First-principles data

Crystal	Space group	System	Functional	Remark	Result
CdSnO2	P4/nmm, tetragonal	-	PW91	-	density of states N(E) averaged over approximately EF ± 0.2 eV 0.180 states/eV per atom
SnPbGe2	Pmn21, orthorhombic	-1% biaxial strain in the (001) plane	PBE	-	density of states N(E) averaged over approximately EF ± 0.2 eV 0.125 states/eV per atom; strain energy per atom 1.174 meV atom⁻¹; ⟨σ∥⟩ (tension positive) -0.631 GPa
rock-salt AlP	-	-	PBEsol	-	density of states N(E) averaged over approximately EF ± 0.2 eV 0.331 states/eV per atom; average Fermi velocity 6.571 10⁵ m/s; total energy per atom referenced to the wurtzite (B4) structure 205.2 meV atom⁻¹
B20 NiSi	P213	-	AM05	-	density of states N(E) averaged over approximately EF ± 0.2 eV 0.325 states/eV per atom
MnCd	Pm-3m	-	r2SCAN	not the ground state	density of states N(E) averaged over approximately EF ± 0.2 eV 0.426 states/eV per atom; average Fermi velocity 8.170 10⁵ m/s; spin polarization ratio near the Fermi energy -40.52 %; largest atomic spin magnetic moment 4.097 μB
PdPtTe2	Pmmm, orthorhombic	+3% uniaxial strain along [001]	SCAN	-	density of states N(E) averaged over approximately EF ± 0.2 eV 0.217 states/eV per atom; average Fermi velocity 4.759 10⁵ m/s
MnCoPtNi	Imma, orthorhombic	-1% biaxial strain in the (001) plane	PBEsol	-	density of states N(E) averaged over approximately EF ± 0.2 eV 1.221 states/eV per atom; spin polarization ratio near the Fermi energy -3.53 %; largest atomic spin magnetic moment 2.947 μB; strain energy per atom 3.972 meV atom⁻¹; ⟨σ∥⟩ (tension positive) -4.603 GPa
TiNiAl2	Pmc21, orthorhombic	+3% biaxial strain in the (100) plane	r2SCAN	-	density of states N(E) averaged over approximately EF ± 0.2 eV 0.760 states/eV per atom
Ag4PdCuSn2	Pm, monoclinic	+1.5% biaxial strain in the (001) plane, other dimensions held	PBEsol	-	density of states N(E) averaged over approximately EF ± 0.2 eV 0.307 states/eV per atom; strain energy per atom 5.806 meV atom⁻¹; ⟨σ∥⟩ (tension positive) 3.489 GPa
ReMoO6	P4/mmm, tetragonal	-	RPBE	-	density of states N(E) averaged over approximately EF ± 0.2 eV 0.165 states/eV per atom
TaV2MoO6	R3, rhombohedral	+1% uniaxial strain along [0001]	r2SCAN	doubtful	density of states N(E) averaged over approximately EF ± 0.2 eV 0.405 states/eV per atom; spin polarization ratio near the Fermi energy 99.34 %; largest atomic spin magnetic moment 1.795 μB
NiIn2SnO6	P-6m2, hexagonal	+3.6% biaxial strain in the (0001) plane, other dimensions held	LDA+U	doubtful: the k-mesh, or the interpolation on it, may be too coarse	density of states N(E) averaged over approximately EF ± 0.2 eV 0.123 states/eV per atom
Ta3NbS8	-	atomically thin sheet, +2% biaxial strain in its plane	r2SCAN	-	density of states N(E) averaged over approximately EF ± 0.2 eV 0.619 states/eV per atom; strain energy per atom 13.29 meV atom⁻¹; mean normal membrane stress (tension positive) 3.159 N/m
MnFePt2Ni4	C2/m, monoclinic	+2.25% uniaxial strain along [001]	PBE	-	density of states N(E) averaged over approximately EF ± 0.2 eV 0.709 states/eV per atom; spin polarization ratio near the Fermi energy -42.41 %; largest atomic spin magnetic moment 3.425 μB; strain energy per atom 4.582 meV atom⁻¹; applied uniaxial stress (σ > 0 for tension) 5.198 GPa
NbPBr	P3m1	-	PBE+D3(BJ)	-	density of states N(E) averaged over approximately EF ± 0.2 eV 0.879 states/eV per atom
VTiO4	Cmmm, orthorhombic	on the lattice of ZrTiO4	PBEsol	-	density of states N(E) averaged over approximately EF ± 0.2 eV 0.651 states/eV per atom; spin polarization ratio near the Fermi energy 100 %; largest atomic spin magnetic moment 1.046 μB
Zr2AgC	P63/mmc, hexagonal	on the lattice of Zr2InC	revTPSS	-	density of states N(E) averaged over approximately EF ± 0.2 eV 0.897 states/eV per atom
Ga2PSb	R-3m, rhombohedral	on the lattice of In2PSb	PBE	-	density of states N(E) averaged over approximately EF ± 0.2 eV 0.542 states/eV per atom; average Fermi velocity 7.715 10⁵ m/s
PdFe3	Cmmm, orthorhombic	-	LDA	-	density of states N(E) averaged over approximately EF ± 0.2 eV 1.069 states/eV per atom; average Fermi velocity 2.409 10⁵ m/s; spin polarization ratio near the Fermi energy -65.10 %; largest atomic spin magnetic moment 2.659 μB
IrRh	P4/mmm, tetragonal	-2.25% biaxial strain in the (001) plane, other dimensions held	vdW-DF-cx	-	density of states N(E) averaged over approximately EF ± 0.2 eV 1.030 states/eV per atom; average Fermi velocity 6.524 10⁵ m/s; strain energy per atom 38.66 meV atom⁻¹; ⟨σ∥⟩ (tension positive) -20.91 GPa
TaIr3	Pm-3m, cubic	on the lattice of ZrIr3	PBE	-	density of states N(E) averaged over approximately EF ± 0.2 eV 0.390 states/eV per atom; average Fermi velocity 5.704 10⁵ m/s; Voigt–Reuss–Hill shear modulus 183.3 GPa; polycrystalline Young's modulus (Hill) 447.5 GPa; elastic stiffness coefficient c11 456.4 GPa; elastic stiffness coefficient c12 172.3 GPa
AuCoSn2	Pmma, orthorhombic	-	PBEsol	-	density of states N(E) averaged over approximately EF ± 0.2 eV 0.498 states/eV per atom
NbW2S3Se3	-	atomically thin sheet	PBE+SOC	-	density of states N(E) averaged over approximately EF ± 0.2 eV 0.389 states/eV per atom
CoNiSi4	P4/mmm, tetragonal	-	WC+SOC	-	density of states N(E) averaged over approximately EF ± 0.2 eV 0.188 states/eV per atom